gas-phase dissociative ionization e⁻ + Mo(NtBu)2H2 → Mo(NtBu)2H⁺ + H + 2 e⁻; ωB97M-V//ωB97X-D3(BJ) (remark: not checked against measurements); thermochemical reaction threshold ΔE(0 K) 9.68 eV
amorphous InGaZnO4 surface with an OH density of 6.9 nm⁻², reaction O-Zr(NEtMe)3* + H2O → O-Zr(NEtMe)2(OH)* + HNEtMe (co-reactant's ligand exchange; following O-H* + Zr(NEtMe)4 → O-Zr(NEtMe)3* + HNEtMe; the grafted Zr is bonded to one O and one OH of the surface), cell cross-section 1.16 nm² parallel to the surface; transition-state theory on HSE06-D3(BJ)//r2SCAN+rVV10 (remark: r2SCAN+rVV10 missed its lab check on barriers; a barrierless path may exist; a lower path may exist; one patch of a glass that a learned potential made); log10(k/s⁻¹) from the adsorbed state at 100 °C 8.9; log10(k/s⁻¹) from the adsorbed state at 200 °C 9.7; log10(k/s⁻¹) from the adsorbed state at 300 °C 10.1; log10(k/s⁻¹) from the adsorbed state at 400 °C 10.5
non-crystalline In–Ga–Zn oxide with [In]:[Ga]:[Zn] = 2:1:1, In atom (bonded to 6 O at 2.07 to 2.54 Å), defect-free, melt-quenched sample 3; LAK on r2SCAN geometries (remark: such values missed their lab check, which had only other elements; a learned potential made the glass); ¹¹⁵In NMR quadrupolar coupling parameter C_Q -300 MHz
CoSi2 (Fm-3m), free-standing 0.75 nm thick (110) film, 4 atomic layers, 300 K, current along [1-10]; RPBE on rescaled r2SCAN geometries (remark: not checked against measurements); width-normalised Sharvin conductance GSh/W 7.17 G₀/nm; area-normalized ballistic conductance 0.729 ×10¹⁵ S/m²; ballistic conductance per area normalized to the bulk value 0.931; conductivity ratio σ/σ_bulk assuming equal, constant relaxation times 0.560
non-crystalline In–Ga–Zn oxide with [In]:[Ga]:[Zn] = 4:1:1, O atom (bonded to 2 In and 2 Ga; 3.55 Å from the defect) at interstitial H (charge -1; as a hydroxyl; nearest metals Zn at 2.3 Å, In at 2.5 Å, In at 2.6 Å, In at 2.6 Å and In at 2.8 Å); LAK on r2SCAN geometries (remark: such values missed their lab check; a learned potential made the glass; it may ionize in a larger cell; metals trap two of the electrons, and in HSE06 such forms are almost never as stable as charge +1); ¹⁷O quadrupole coupling C_Q (eQV_zz/h) -2.13 MHz
amorphous In-Ga-Zn oxide (In:Ga:Zn = 10:1:1), Zn atom (neighbours O at 1.91, 1.93, 2.00 and 2.06 Å; nearest metal In at 2.84 Å), defect-free, quenched sample 3; r2SCAN ΔSCF (remark: not checked against measurements; a learned potential made the glass); EB(Zn 2p) − ⟨EB(Zn 2p, defect-free film)⟩ 0.42 eV
aqueous cleavage of the Si-F bond of Si(OSiH3)(OH)2-F (a cluster model of fluorinated SiO2) by water, +3 explicit H2O, pure H2O, associative; ωB97M-V/C-PCM//B3LYP-D4 (remark: this method missed its lab check); Gibbs free energy of the product complex relative to the separated reactants at 25 °C 32.2 kJ mol⁻¹
ordered Ga0.125Al0.875N (Cm), tungsten at the aluminum position (W_{Al}), ordered alloy, Wyckoff position 4b, coordinated by 4 N at an average distance of 1.89 Å; r2SCAN with HSE06 band edges (remark: spin-orbit coupling matters here, and is left out; less sure for a partly filled d or f shell; a charge may not be stable; the host's gap may be too narrow); transition level ε(0/-) measured from the VBM 4.91 eV; transition level ε(0/-) measured down from the CBM 0.32 eV; transition level ε(-/2-) measured from the VBM 5.01 eV; transition level ε(-/2-) measured down from the CBM 0.21 eV